First-principles data

Compound	Space group	Functional	Calculated bandgap [eV]	measured
boron nitride (BN)	Fmm2	rev-vdW-DF2	3.40	BN (phase not stated): band gap = 6.4 eV (300 K, indirect)